DFT results

formula  space group  case  functional  remark  result
MgZnSiAl2  I4mm  +1% uniaxial strain along [110]  r2SCAN  -  mean transverse strain -0.330 %
Ag3AlF8  C222  -  AM05  doubtful: it includes the strain energy of another functional's geometry  energy of formation -1.8 eV/atom
LaGaO  P4/nmm  -  r2SCAN  -  volume 22 Å³/atom
LiBSe2  I-42d  -  r2SCAN  -  volume 18 Å³/atom